DFT results

Q: What does r²SCAN+rVV10 on r²SCAN geometries give for Co interstitial in a-SrTiO$_{3}$ (charge state +3, E$_{F}$ at midgap, averaged over the lowest-energy site of each cell) (remark: not checked against measurements; a learned potential made the glass)?
A: The solution energy relative to bulk Co is 0.81 eV and the solution energy relative to a free Co atom is -4.08 eV.

Task: estimate the optB86b-vdW on r²SCAN geometries result for the Cd$_{\mathrm{Si}}$ defect in Si$_{2}$Ti (Cmcm, orthorhombic) (most favorable crystallographically distinct site, rich conditions limited only by the pure elements or spontaneous vacancies, no other intermetallics or compounds included) (remark: not checked against measurements).
Answer: dissolution energy of Cd from bulk Cd (Ti-rich) 0.38 eV and dissolution energy of Cd from bulk Cd (Si-rich) 1.22 eV

Task: estimate the RPBE on rescaled r²SCAN geometries result for O at a vacancy trap on the Mo sublattice of MoP (P$\bar{6}$m2, hexagonal) (O coordinated by 2 Mo and 4 P, vacancy formation energy included, O from H$_{2}$O releasing H$_{2}$, removed Mo referenced to elemental Mo) (remark: not checked against measurements).
Answer: energy of solution ΔE$_{sol}$ (ZPE not included) 4.22 eV and ZPE-corrected solution energy (ZPE from r2SCAN) 4.00 eV

Task: estimate the r²SCAN result for the Sc$_{\mathrm{W}}$ defect in Si$_{2}$W (I4/mmm, tetragonal) (remark: not checked against measurements; may not be converged with the cell's size).
Answer: dissolution energy of Sc with elemental bulk Sc and W as reference states 1.10 eV